CoFeSi2 in Fm-3m, (211)-oriented surface | r²SCAN (remark: on (211), next to Co) | activation barrier E_a for H2(ads) dissociation calculated with the r2SCAN functional: 0.13 eV | TS energy for H2 bond scission calculated with the r2SCAN meta-GGA: -0.30 eV
KSi2 in P-3m1 | r2SCAN+rVV10 | net magnetic moment μ: 0.00 μB/atom
B16Hg4Sc3Zr6 in P3m1 | r²SCAN | net magnetic moment μ: 0.00 μB/atom
Ga2Ti5 in P2_1/m, (112)-oriented surface | PBEsol | workfunction: 4.14 eV
BeCu2SiTe4 in I-4 | HSEsol | computed smallest direct gap: 1.78 eV | crystal density: 5.74 g/cm^3
Cs2HfTe3 in P2_1/c | r2SCAN+rVV10 | crystal density: 5.63 g/cm^3 | decomposition energy ΔE_d (compound minus competing phases): -22 meV per atom | cohesive energy (E_coh): 3.85 eV/atom
AlCd2RbTe4 in I-42m | HSE06 | computed E_gap: 0.74 eV
H6MgS16Sc8 in C2 | r²SCAN | average volume per atom: 20.0 Å³ per atom
MnO6Ta3 in C2/m | r²SCAN | crystal density: 9.87 g/cm^3 | decomposition energy ΔE_d (compound minus competing phases): 33 meV per atom | cohesive energy (E_coh): 7.00 eV/atom | total DOS at the Fermi energy: 0.25 per eV per atom
O7Sc3Ta in C222_1 | r²SCAN | ΔH_f: -3.56 eV/atom
Lu2Hf3 in Cmcm | r²SCAN | bulk elastic modulus: 76 GPa
Ag2Ca5Sn4 in Pbam, (210)-oriented surface | r²SCAN | γ_surf: 0.72 J/m2
Hf5La3N10Y2 in C2/m | r2SCAN, for its lowest face | specific surface energy: 1.10 J/m2 | Φ: 1.63 eV
Al2As4CdIn2S4Zn3 in Cmm2 | r²SCAN | average volume per atom: 23.2 Å³ per atom
Ba16HfO40OsW6 in P1, (110)-oriented surface | r²SCAN (remark: may be polar) | γ_surf: 0.59 J/m2
CN4Zr2 in P-3m1 | r²SCAN | ΔH_f: -1.28 eV/atom